First-principles data

| Compound | System | Method | Remark | Result |
|---|---|---|---|---|
| Si(100)-(2×1), with one H on each dimer atom | band of the antisymmetric C-H stretch of CH3 bonded to C (2 modes per cell) at the reacting site after the step Si-H* + Si(nPr)Cl3 → Si-Si(nPr)Cl2* + HCl, 1.2 nm² cell | r2SCAN+rVV10 | the product may have lower forms | intensity-weighted ⟨ν̃_harm⟩ 3089 cm-1; Morse-estimated fundamental ν01 2960 cm-1; harmonic band position after H → D exchange 2288 cm-1 |
| α-quartz SiO2 | nearest-neighbor C_Si–Ge_Si pair, charge 0, C1 symmetry, local vibrational mode: the highest of 5, in a phonon gap | RPBE at r2SCAN's lattice | its lab check passed, but had no case like this | harmonic frequency 983 cm-1 |